First-principles data

YGa2(10-11) (P6/mmm)/CdGeAs2(110) (I-42d) interface
functional: r2SCAN+rVV10 with HSE06 band edges
remark: this method failed a lab check: a barrier's change between two metals on one substrate
electron Schottky barrier: -0.226 eV
hole Schottky barrier: 0.679 eV

Pt(100) (Fm-3m)/BaZrO3(100) (Pm-3m) interface, coincidence cell 2
functional: r2SCAN+rVV10 with HSE06 band edges
remark: this method failed a lab check: a barrier's change between two metals on one substrate
electron Schottky barrier: 2.17 eV
hole Schottky barrier: 2.51 eV

4H-SiC covered by a-Al0.6Si0.4O1.03N0.44
functional: r2SCAN with hybrid band edges
remark: a learned potential made the glass; this method failed a lab check: barrier for electrons
conduction band offset (Al0.6Si0.4O1.03N0.44 relative to 4H-SiC): 1.17 eV

Pt(110) (Fm-3m)/CuAlO2(01-12) (R-3m) interface
functional: r2SCAN+rVV10 with HSE06 band edges
remark: this method failed a lab check: a barrier's change between two metals on one substrate
electron Schottky barrier: 1.91 eV
hole Schottky barrier: 1.59 eV

Fd-3m HfMo2(110) on R-3c LaAlO3(11-20)
functional: r2SCAN+rVV10 with HSE06 band edges
remark: this method failed a lab check: a barrier's change between two metals on one substrate
electron Schottky barrier: 1.31 eV
hole Schottky barrier: 3.93 eV

MoC(10-10) (P-6m2)/SnO2(110) (P4_2/mnm) interface
functional: r2SCAN+rVV10 with HSE06 band edges
remark: this method failed a lab check: a barrier's change between two metals on one substrate
electron Schottky barrier: -0.0974 eV
hole Schottky barrier: 2.95 eV

Ru(10-10) (P6_3/mmc)/C(111) (Fd-3m) interface, coincidence cell 3
functional: r2SCAN+rVV10 with HSE06 band edges
remark: this method failed a lab check: a barrier's change between two metals on one substrate
electron Schottky barrier: 4.23 eV
hole Schottky barrier: 1.08 eV

P63/mmc MnSb(10-11) on P-421m BaTe3(100)
functional: r2SCAN+rVV10 with HSE06 band edges
remark: this method failed a lab check: a barrier's change between two metals on one substrate
electron Schottky barrier: 0.699 eV
hole Schottky barrier: 0.683 eV

I4/m Hf5Te4(100) on I-42d CuAlTe2(110)
functional: r2SCAN+rVV10 with HSE06 band edges
remark: this method failed a lab check: a barrier's change between two metals on one substrate
electron Schottky barrier: 1.33 eV
hole Schottky barrier: 0.784 eV

TaB2–CdSe(0001) interface
functional: r2SCAN with HSE06 band edges
remark: this method failed a lab check: a barrier's change between two contacts on one III–V crystal; this method failed a lab check: a barrier's change between two nitrides or other such compounds on Si or Ge
electron Schottky barrier: -0.447 eV
hole Schottky barrier: 1.86 eV

Co2MnGe(100) (Fm-3m)/SrZrO3(010) (Pnma) interface
functional: r2SCAN+rVV10 with HSE06 band edges
remark: this method failed a lab check: a barrier's change between two metals on one substrate
electron Schottky barrier: 1.78 eV
hole Schottky barrier: 3.52 eV

Zn(0001) contact to monolayer MoSe2
functional: r2SCAN+rVV10 with HSE06 band edges
remark: this method failed a lab check: a barrier's change between two contacts, against spectra
electron Schottky barrier: 0.610 eV
hole Schottky barrier: 1.19 eV